DFT results

The complex formed by a Hf atom occupying an In lattice site and an O self-interstitial in bixbyite In₂O₃ (No. 206) was studied in hybrid DFT (HSE06) (remark: shallow levels aren't counted), where its highest stable charge equals 2 e and its lowest stable charge equals -1 e.
Al on Si's site next to Al on Si's site in Si2N2O (Cmc21) was studied in hybrid DFT (HSE06) (remark: shallow levels aren't counted), where its highest stable charge equals 1 e and its lowest stable charge equals -2 e.
Within hybrid DFT (HSE06), a N interstitial defect in 4H-SiC (remark: N_i can rearrange into a lower defect; shallow levels aren't counted) is found to have a highest stable charge of 2 e and a lowest stable charge of -1 e.
Within hybrid DFT (HSE06), Ge on Si's site next to Pt on Si's site in diamond cubic Si (Fd-3m) (remark: shallow levels aren't counted) is found to have a highest stable charge of 2 e and a lowest stable charge of -1 e.
The complex formed by an Y atom occupying a Zr lattice site and a missing O atom in monoclinic ZrO₂ (No. 14) was studied in hybrid DFT (HSE06) (remark: shallow levels aren't counted), where its highest stable charge equals 1 e and its lowest stable charge equals -1 e.
Within hybrid DFT (HSE06), the complex formed by a Si atom occupying a Ge lattice site and a missing O atom in quartz-type GeO₂ (remark: Si_Ge–v_O(+2) may not be converged; shallow levels aren't counted) is found to have a highest stable charge of 2 e.
Within hybrid DFT (HSE06), Na on Ca's site in CaF2 (Fm-3m) (remark: shallow levels aren't counted) is found to have a highest stable charge of 1 e and a lowest stable charge of -1 e.
A missing Zn atom in ZnSe was studied in hybrid DFT (HSE06) (remark: the host may rearrange around v_Zn(+1); shallow levels aren't counted), where its highest stable charge equals 1 e.
Within hybrid DFT (HSE06), a H interstitial defect in MgO (remark: shallow levels aren't counted) is found to have a highest stable charge of 1 e and a lowest stable charge of -1 e.
Within hybrid DFT (HSE06), the complex formed by a La atom occupying a Hf lattice site and a La atom occupying a Hf lattice site in HfO₂ (No. 29) (remark: the host may rearrange around La_Hf–La_Hf(+2); shallow levels aren't counted) is found to have a highest stable charge of 2 e.
Within hybrid DFT (HSE06), the complex formed by an Y atom occupying a Ti lattice site and an Y atom occupying a Ti lattice site in anatase TiO₂ (remark: the host may rearrange around Y_Ti–Y_Ti(+2); shallow levels aren't counted) is found to have a highest stable charge of 2 e.
The complex formed by a Fe atom occupying a Ga lattice site and a H interstitial defect in GaN was studied in hybrid DFT (HSE06) (remark: shallow levels aren't counted), where its highest stable charge equals 1 e and its lowest stable charge equals 0 e.
The complex formed by a Te atom occupying an As lattice site and a missing As atom in GaAs was studied in hybrid DFT (HSE06) (remark: Te_As–v_As can rearrange into a lower defect; shallow levels aren't counted), where its highest stable charge equals 2 e.
The complex formed by a S atom occupying an O lattice site and a S atom occupying an O lattice site in low quartz (SiO₂) was studied in hybrid DFT (HSE06) (remark: shallow levels aren't counted), where its highest stable charge equals 2 e and its lowest stable charge equals 0 e.
The complex formed by a Ca atom occupying an Al lattice site and a Li atom occupying an Al lattice site in AlN was studied in hybrid DFT (HSE06) (remark: the host may rearrange around Ca_Al–Li_Al(+2); shallow levels aren't counted), where its highest stable charge equals 2 e.
The complex formed by an Al atom occupying a Hf lattice site and a H interstitial defect in ordered Hf₀.₅Zr₀.₅O₂ (No. 7) (atomically ordered alloy) was studied in hybrid DFT (HSE06) (remark: shallow levels aren't counted), where its highest stable charge equals 1 e and its lowest stable charge equals -2 e.
Within hybrid DFT (HSE06), the complex formed by a N atom occupying an O lattice site and a H interstitial defect in HfSiO₄ (No. 141) (remark: N_O–H_i(+6) may not be converged; the host may rearrange around N_O–H_i(+6); shallow levels aren't counted) is found to have a highest stable charge of 6 e.
Within hybrid DFT (HSE06), Be on B's site next to a vacancy of B in cubic BAs (F-43m) (remark: shallow levels aren't counted) is found to have a highest stable charge of 0 e and a lowest stable charge of -3 e.
Within hybrid DFT (HSE06), Ga vacancy in CuAu-I ordered InGaAs2 (P-4m2) (an ordered alloy) (remark: v_Ga can rearrange into a lower defect; shallow levels aren't counted) is found to have a highest stable charge of -1 e and a lowest stable charge of -3 e.
Within hybrid DFT (HSE06), N on O's site next to a vacancy of Al in alpha-Al2O3 (R-3c) (remark: N_O–v_Al can rearrange into a lower defect; shallow levels aren't counted) is found to have a highest stable charge of 4 e.
The complex formed by a N atom occupying an O lattice site and a missing In atom in ZnGaInO₄ (No. 10) (atomically ordered alloy) was studied in hybrid DFT (HSE06) (remark: N_O–v_In(+4) may not be converged; shallow levels aren't counted), where its highest stable charge equals 4 e.
The complex formed by a C atom occupying an O lattice site and a Ti atom occupying a Ga lattice site in beta-Ga₂O₃ (No. 12) was studied in hybrid DFT (HSE06) (remark: C_O–Ti_Ga(+6) has rearranged away from the named sites; C_O–Ti_Ga(+6) may not be converged; the host may rearrange around C_O–Ti_Ga(+6); shallow levels aren't counted), where its highest stable charge equals 6 e.
The complex formed by an Al atom occupying an Y lattice site and an O self-interstitial in cubic Y₂O₃ (No. 206) was studied in hybrid DFT (HSE06) (remark: shallow levels aren't counted), where its highest stable charge equals 2 e and its lowest stable charge equals -2 e.
Within hybrid DFT (HSE06), the complex formed by a Cl atom occupying a Se lattice site and a missing Se atom in 2H-WSe₂ (No. 194) (remark: shallow levels aren't counted) is found to have a highest stable charge of 1 e and a lowest stable charge of -1 e.
The complex formed by a Sr atom occupying a La lattice site and a Sr atom occupying a La lattice site in A-La₂O₃ was studied in hybrid DFT (HSE06) (remark: the host may rearrange around Sr_La–Sr_La(+1); a lower state of Sr_La–Sr_La(+1) may be missing; shallow levels aren't counted), where its highest stable charge equals 1 e.
Within hybrid DFT (HSE06), the complex formed by a C atom occupying a N lattice site and a Hf atom occupying a Si lattice site in β-Si₃N₄ (remark: shallow levels aren't counted) is found to have a highest stable charge of 1 e.
Within hybrid DFT (HSE06), the complex formed by a Cu atom occupying a Zn lattice site and a Li atom occupying a Zn lattice site in ZnO (remark: shallow levels aren't counted) is found to have a highest stable charge of 0 e and a lowest stable charge of -1 e.
Within hybrid DFT (HSE06), the complex formed by an Al atom occupying a Zn lattice site and an Al atom occupying a Zn lattice site in ZnTe (remark: shallow levels aren't counted) is found to have a highest stable charge of 2 e and a lowest stable charge of 0 e.
W on Mo's site next to a vacancy of Mo in 2H-MoS2 (P63/mmc) was studied in hybrid DFT (HSE06) (remark: shallow levels aren't counted), where its highest stable charge equals 0 e.
The complex formed by a S atom occupying a P lattice site and a H interstitial defect in GaP was studied in hybrid DFT (HSE06) (remark: shallow levels aren't counted), where its highest stable charge equals 2 e and its lowest stable charge equals 0 e.